Computed values

Crystal  Space group  System  Theory  Remark  Energy of substitution [eV]
TiIrCo4  F-43m, no. 216  point defect Rh_{Co}, 1 in 16  PET-OMat-S (machine-learned potential)  -  0.43
VPt3S2Se6  -  point defect P_{S} (next to 3 Pt) in a sheet, 1 in 6  r²SCAN+D3(BJ)  doubtful: it includes the strain energy of another functional's geometry  1.11
Cu3N  Pm-3m  V substituting for Cu, 1 in 24  r²SCAN+rVV10  doubtful: the run may have ended in a false, metastable or unconverged electronic or spin state  0.06
Al8C3N4  R-3m, no. 166  point defect Sb_{Al} (next to 3 C), 1 in 24  DFT (r2SCAN)  -  4.24
Fe5Si3  P63/mcm  Pd substituting for Fe (15-fold site), 1 in 20  r²SCAN+rVV10  -  -0.61
WMo2VTe8  P-6m2, no. 187  point defect Cr_{W}, 1 in 4  MACE-MPA-0 (machine-learned potential)  doubtful: it includes the strain energy of another functional's geometry  0.56
MgZnSeTe  R3m, no. 160  point defect P_{Se}, 1 in 16  r²SCAN+D3(BJ)-ATM  -  2.64
elemental silicon-III  -  point defect Bi_{Si}, 1 in 64  PET-OMat-S (machine-learned potential)  -  1.27
Zr5S8  R-3m  Cl substituting for S (4-fold site), 1 in 32  DFT (r2SCAN)  doubtful: the cells may differ in a second way, such as a distortion that only some of them made, so their differences needn't come from the stated change  0.12
magnesium tetraboride  Pnma, no. 62  point defect Pb_{B} (4-fold site), 1 in 32  DFT (r2SCAN)  -  6.37
Cu2Al3  P-3m1, no. 164  point defect Be_{Cu}, 1 in 12  BEEF-vdW  doubtful: it includes the strain energy of another functional's geometry  0.98
Sc2In2GaN5  Immm, no. 71  point defect Ti_{Sc}, 1 in 6  DFT (PBEsol)  -  1.14
CdZnSi2P4  I-4, no. 82  point defect Au_{Cd}, 1 in 5  DFT (r2SCAN)  -  1.03
MgHfZrZn  P4mm  Ta substituting for Hf, 1 in 8  BEEF-vdW  doubtful: it includes the strain energy of another functional's geometry  0.57
Al7N2As5  Cm, no. 8  point defect Te_{As} (site 3 of 3), 1 in 10  vdW-DF-cx  doubtful: it includes the strain energy of another functional's geometry  0.51
LaCuNiGe2  Cmme, no. 67  point defect Al_{Ge} (5-fold site), 1 in 12  PET-OMat-S (machine-learned potential)  -  0.66
barium metatitanate  C2221, no. 20  point defect Sr_{Ba} (site 1 of 2), 1 in 6  SOGGA  doubtful: it includes the strain energy of another functional's geometry  0.17
Pt2Ge  P31m, no. 157  point defect Ga_{Pt} (11-fold site), 1 in 18  PET-MAD-S 1.6 (machine-learned potential)  -  -0.17
A15 Ti3Pt  -  point defect Mg_{Pt}, 1 in 8  hybrid DFT (HSE06)  doubtful: it includes the strain energy of another functional's geometry  3.74
Tl2Sn2S3  C2/c  Ge substituting for Sn, 1 in 8  optB86b-vdW  doubtful: it includes the strain energy of another functional's geometry  0.44
Ti2Nb5Mo  I4/mmm  Ta substituting for Nb (14-fold site), 1 in 20  DFT (PBEsol)  -  0.00
tribarium silicate  I4/mcm, no. 140  point defect Lu_{Ba} (8-fold site), 1 in 12  MACE-MPA-0 (machine-learned potential)  -  -0.74
Zr4CN3  P4/mmm, no. 123  point defect S_{C}, 1 in 4  DFT (LDA)  doubtful: it includes the strain energy of another functional's geometry  0.00
1T-zirconium(IV) telluride  P-3m1, no. 164  point defect Au_{Zr}, 1 in 9  DFT (r2SCAN)  doubtful: it includes the strain energy of another functional's geometry  4.08